Calculated properties

## indium zinc oxide (amorphous, 1 In per 2 Zn), O atom (bonded to 2 In and 2 Zn; 3.20 Å from the defect) at an O vacancy with one H 2.9 Å away (charge -1; as H on metal; the missing O was bonded to 4 Zn; the metals nearest to the vacant site are Zn at 1.5 Å, Zn at 1.6 Å, Zn at 1.8 Å, Zn at 2.3 Å and Zn at 3.2 Å)
LAK on r²SCAN geometries results
remark: such values missed their lab check; a learned potential made the glass; it may ionize in a larger cell; metals trap two of the electrons, and in HSE06 such forms are almost never as stable as charge +1; the sign means little, as η is near 1
electric quadrupole coupling constant C_Q of the O-17 nucleus: -2.32 MHz

## HfZrO4 in Pc, aluminum on the zirconium site next to a hydrogen interstitial defect (Al_Zr–H_i), total spin moment of 1 μB in the +1 charge state and 0 μB in the 0 charge state
DFT (r2SCAN) results
remark: the same atoms are lower as another defect; one charge would lose its carrier to a band; from an extrapolated curve; such barriers missed their lab check, and real ones can be far lower
nonradiative electron capture barrier in the Marcus approximation, charge state +1 before capture: 2.33 eV

## trigonal SnS2 in P-3m1, 1T phase, [2-1-10] uniaxial tensile loading, remaining stresses relaxed to zero
r²SCAN+rVV10 results
remark: this method missed its lab check; in r2SCAN+rVV10 an instability sets in before the peak
tensile σ_ideal (first true-stress peak): 12.2 GPa
normalised ideal strength σid/E: 0.100

## gaseous NbCl4(NEtMe), name: tetrachloro(ethylmethylamido)niobium
ωB97X-D3(BJ) results
shortest distance from the central niobium atom to a ligand chlorine atom: 2.298 angstrom
longest center-to-ligand Nb–Cl distance: 2.340 angstrom
interatomic distance d(Nb-N): 1.878 angstrom
minimum Cl-Nb-Cl angle: 87 °
max. bond angle Cl-Nb-Cl: 170 °
smallest Cl–Nb–N valence angle: 95 °

## interfacial N dangling bond backed by three Ga, with F added, in SiO2 on the polar faces of GaN, in the GaN, 1.1 Å away from interface 2 with SiO2, nitrogen face (000-1)
DFT (r2SCAN) results
remark: one site in one model; a lower structure may be missing; the passivant doesn't stay bonded at the defect; the defect moves or rebonds away from this site; the same calculation in HSE06 missed its lab check
ε(-1/-2) − E_VBM, GaN: 1.79 eV

## anosovite-type Ta3N5, iron interstitial defect (Fe_i), atoms exchanged with reservoirs of the pure elements
rev-vdW-DF2 with HSE06 band edges results
remark: a lower state may be missing; not checked against measurements
formation energy for EF in the middle of the band gap: 0.46 eV
lowest-formation-energy charge state at midgap: 2 e

## cation-codoped polar orthorhombic HfO2 containing Y (3.12% of cation sites) and V (3.12% of cation sites), zero pressure, single Hf30YVO64 SQS realization, uniform (no nucleation or domain walls) switching through the tetragonal phase
r²SCAN+rVV10 results
remark: not checked against measurements; the tetragonal structure is distorted
ferroelectric switching barrier: 55.3 meV per formula unit
ΔE between final and initial polarization states, E_final − E_initial, with dopants kept on their original sites: -4.7 meV per formula unit
Ps = ΔP/2 along the c axis: 49.7 μC/cm2

## amorphous In-Ga-Zn-O (In:Ga:Zn = 2:3:1), Ga atom (bonded to 4 O; 3.83 Å from the defect) at an O vacancy holding one H (charge -1; as H on metal; the missing O was bonded to 2 In, 1 Ga and 1 Zn; nearest metals In at 1.7 Å, Zn at 2.2 Å, Ga at 2.3 Å, In at 3.1 Å and Ga at 3.4 Å)
DFT (r2SCAN) results
remark: not checked against measurements; a learned potential made the glass; it may ionize in a larger cell; metals trap two of the electrons, and in HSE06 such forms are almost never as stable as charge +1; without the cell's charged background, about 0.2 eV higher per unit of positive charge; with the core hole its sign may differ
initial-state Ga 1s core-level binding energy shift relative to the Ga average in the defect-free film: -0.01 eV
change in the atom's initial-state Ga 1s binding energy on introducing the defect: 0.19 eV